* Bi2Te3-type In2Te3 (space group No. 166), 2D form, 1-layer slab: DFT (LDA) work function φ 5.49 eV
* N3 Nb2 Ta1, film with its surfaces parallel to the (10-10) planes, t_film ≈ 7 Å, surface ∥ parent {11-20}_hex, C replacing the outermost N: HSEsol (remark: doubtful: this k-mesh is coarse for a metal) work function φ 4.39 eV
* Ca1 Ga1 N1 (space group No. 129): DFT-PBEsol unit-cell parameter a 3.538 Å, c-axis lattice parameter 7.467 Å, calculated density 4.398 g/cc, average nearest-neighbor distance ⟨d_NN⟩ 2.027 Å, shortest interatomic distance 1.845 Å; vs experimental value: a = 3.57, c = 7.558 Å (Z phase, filled θ-CuTi type); Ca1 Ga1 N1 (phase not stated): density = 4.29 g/cm³ (tetragonal)
* WMo3S3Se5 (space group P3m1): r²SCAN+D3(BJ) calculated max. energy gap near E_F 0.455 eV, calculated ε(lowest unoccupied) − ε(highest occupied) 0.455 eV
* LiOs2CuO6 (space group R32), Sn substituting for Cu, 1 in 4: DFT-PBE unit-cell parameter a 5.244 Å, c-axis lattice parameter 13.29 Å, average distance from the impurity site to the 3 nearest atoms 2.077 Å, change in cell volume per atom 1.660 %
* Ge2 Mo1 Si2 W1 (space group No. 38): r²SCAN+SOC electronic density of states near the Fermi level (within about 0.4 eV) 0.147 states/eV per atom
* TaVC2 (space group R-3m), (10-10) surface, 5.3 Å film: DFT-PBEsol γ_surf 3.64 J m-2
* CrFe4 (space group C2/m): DFT-PBEsol net magnetic moment μ 1.58 μB per atom
* PbCl2-type ThS2 (space group Pnma), (001) surface, 4.3 Å film: HSE03 EA 3.43 eV
* WMo (space group Cmmm), (010) surface, 9.0 Å film: DFT-PBE (remark: doubtful) electronic density of states near the Fermi level (within about 0.2 eV) 0.949 states/eV per atom
* Cu1 Ga3 La1 (space group No. 107), Vac(La)× defect, 25-atom host supercell: DFT-PBEsol electronic density of states near the Fermi level (within about 0.4 eV) 0.381 states/eV per atom
* L12 TaCo3 (111) (space group No. 221), 4.2 Å thick: DFT-PBE average nearest-neighbor distance ⟨d_NN⟩ 2.450 Å, distance between the top and bottom atomic planes of the slab 1.969 Å, shortest interatomic distance 2.450 Å
* Mo1 Pt1 Te8 W2 (space group No. 6): PBE+D3(BJ) atomic volume 24.3 Å^3/atom
* Al1 As3 In4 P2 (100) (space group No. 5), 9.4 Å thick: DFT-PBE ionization energy 4.29 eV
* TiAl2 (space group I41/amd): vdW-DF-cx (remark: doubtful: it includes the strain energy of another functional's geometry) ΔE_f -0.43 eV/atom
* Mg2SSe (space group R-3m), neutral Mg vacancy, 28-atom cell: DFT-PBE (remark: doubtful) net μ_spin per cell 0.145 Bohr magnetons, maximum spin magnetic moment on a single atom 0.018 Bohr magnetons
* HfZrS4 (space group P-3m1), neutral Zr vacancy, 24-atom cell: PBE+D3(BJ) mean outward relaxation of the nearest neighbours around the defect -0.044 Å, largest displacement of a host atom 0.070 Å
* Hf1 S4 Sn1 (space group No. 164), Sn(Hf)× defect, vs. pure elements, 24 atoms/cell: revTPSS (remark: doubtful: it includes the strain energy of another functional's geometry) energy of formation 3.89 eV
* B1 N1 (space group No. 187), S(N) defect (site 1 of 2), site fraction 1/18: vdW-DF (remark: doubtful: the cell's symmetry or starting geometry may have kept it from a lower structure) maximum spin magnetic moment on a single atom 0.169 Bohr magnetons
* xenotime YPO4 (space group I41/amd), N substituting for O, 1 in 24: DFT-r2SCAN substitutional energy 5.27 eV
* LiCl (space group P63mc), (11-20) surface, 9.8 Å film: HSE06+D3(BJ) EA 1.42 eV
* InBAs2 (space group P3m1), neutral O interstitial, 36-atom cell, from the pure elements: DFT (LDA) (remark: doubtful: it includes the strain energy of another functional's geometry) energy of formation -1.91 eV
* stishovite (SiO2) (space group P42/mnm), (110) surface, 5.9 Å film: DFT-PBEsol EA 3.97 eV; vs experimental value: SiO2 (phase not stated): electron affinity = 0.9 eV
* YSc2N3 (space group Immm), (010) surface, 9.3 Å film: DFT-PBE (remark: doubtful: the gap is so narrow that the bands may be crossed or inverted) calculated min. direct gap 0.108 eV